Simulation summary

parallel-plate capacitor of wurtzite-type AlN(0001) with both Al(111) plates grounded, 8 cation planes thick, fcc Al strained to fit the film, abrupt single-domain model, polarized from bottom to top, with one N vacancy in the layer of cation plane 5 from the bottom, one per 58 Å², neutral cell, planes counted from the interface that the polarization points away from by r²SCAN+rVV10 (remark: not checked against measurements; an electrode reconstructed) => mean cation Bader charge in cation plane 7 2.40 e, mean cation Bader charge in cation plane 8 2.06 e
a shorted capacitor of tetragonal (P4mm) PbZr0.5Ti0.5O3 (001) between Ir(001) electrodes, 16 cation planes thick, ending in (Zr,Ti)O2 below and PbO above, ordered alloy, fcc Ir strained to fit the film, abrupt single-domain model, polarized away from the top interface, planes counted from the interface that the polarization points away from by r²SCAN+rVV10 (remark: not checked against measurements) => mean cation Bader charge in cation plane 7 1.40 e, mean cation Bader charge in cation plane 8 2.46 e, mean cation Bader charge in cation plane 9 1.40 e, mean cation Bader charge in cation plane 10 2.46 e, mean cation Bader charge in cation plane 11 1.40 e, mean cation Bader charge in cation plane 12 2.46 e
polar tetragonal (P4mm) KNbO3(001) slab between the (001) faces of two short-circuited vanadium electrodes, 16 cation planes thick, ending in NbO2 below and KO above, bcc V strained to fit the film, abrupt single-domain model, polarized away from the top interface, planes counted from the interface that the polarization points away from by r²SCAN+rVV10 (remark: not checked against measurements; the electrode is strained by up to 5.8%) => mean cation Bader charge in cation plane 7 0.83 e, mean cation Bader charge in cation plane 8 2.84 e, mean cation Bader charge in cation plane 9 0.83 e, mean cation Bader charge in cation plane 10 2.84 e, mean cation Bader charge in cation plane 11 0.83 e, mean cation Bader charge in cation plane 12 2.84 e
a shorted capacitor of polar (Pca21) Hf0.5Zr0.5O2 (001) between Au(111) electrodes, 8 cation planes thick, ordered alloy, fcc Au strained to fit the film, abrupt single-domain model, polarization counted from cubic fluorite, polarized from bottom to top, with one O moved from the film's outermost layer into the electrode at the bottom interface, one per 79 Å², neutral cell, planes counted from the interface that the polarization points away from by r²SCAN+rVV10 (remark: not checked against measurements; an electrode reconstructed) => mean cation Bader charge in cation plane 7 2.67 e, mean cation Bader charge in cation plane 8 2.54 e